Crystal	Case	Method	Remark	Thermochemical onset at 0 K [eV]
gas-phase ion-pair formation e⁻ + SiCpF2 → SiCpF⁺ + F⁻ + e⁻	-	B2GP-PLYP-D3(BJ)//ωB97X-D3(BJ)	not checked against measurements	9.27
the gas-phase dissociative ionization e⁻ + ZrF4(NCMe) → ZrF4 + MeCN⁺ + 2 e⁻	NCMe: acetonitrile	ωB97M-V//ωB97X-D3(BJ)	not checked against measurements	12.62
gas-phase DEA reaction GeF4 + e⁻ → GeF3 + F⁻	-	r2SCAN-D4//ωB97X-D3(BJ)	not checked against measurements	1.88
dissociative electron ionisation of an isolated PH2 molecule into PH⁺, atomic hydrogen and 2 outgoing electrons	-	B2GP-PLYP-D3(BJ)//ωB97X-D3(BJ)	not checked against measurements	13.25
gas-phase dissociative ionization e⁻ + GaH(NMe3) → Ga(NMe3) + H⁺ + 2 e⁻	-	PBE0-D3(BJ)//ωB97X-D3(BJ)	not checked against measurements	16.38
gas-phase DEA reaction SnF4(CO) + e⁻ → SnF3(CO) + F⁻	-	ωB97M-V//ωB97X-D3(BJ)	not checked against measurements	1.30
the gas-phase dissociative ionization e⁻ + GeHMe2Cl → GeMe2Cl + H⁺ + 2 e⁻	-	B2GP-PLYP-D3(BJ)//ωB97X-D3(BJ)	not checked against measurements	17.05
the gas-phase dissociative ionization e⁻ + Me2S → CH3SCH2⁺ + H + 2 e⁻	parent molecule: dimethyl sulfide	CCSD(T)//ωB97X-D3(BJ)	not checked against measurements	10.93